yttrium iridium oxide (YIrO$_3$) (space group R-3) / hybrid DFT (HSE06) / formation enthalpy -2.04 eV atom⁻¹
aluminum titanium oxide (AlTi$_{15}$O$_{32}$) (space group Amm2) / r2SCAN+U / formation enthalpy -3.24 eV atom⁻¹
TbMg2Ni (space group Cmcm) / DFT (r2SCAN) / formation enthalpy -0.22 eV atom⁻¹
GeTe (space group P-31c) / optB86b-vdW / formation enthalpy -0.07 eV atom⁻¹; vs expt.: GeTe (R3m): formation enthalpy = -33.5 kJ/mol
PrLuO$_2$I$_2$ (space group P4mm) / DFT (r2SCAN) / formation enthalpy -2.89 eV atom⁻¹
potassium sodium cadmium telluride (KNaCdTe$_2$) (space group Pnma) / r2SCAN+rVV10 / formation enthalpy -0.99 eV atom⁻¹
CaSiTe3 (space group R-3) / r2SCAN+rVV10 / formation enthalpy -0.66 eV atom⁻¹
lithium vanadium oxide (LiV$_7$O$_{16}$) (space group Pm) / DFT (r2SCAN) / formation enthalpy -2.55 eV atom⁻¹